rhombohedral Cu<sub>2</sub>Sr<sub>2</sub>Zn<sub>15</sub> [R-3m, no. 166] by r²SCAN → worst-axis ρ<sub>0λ</sub> 18.2 ×10⁻¹⁶ Ω m²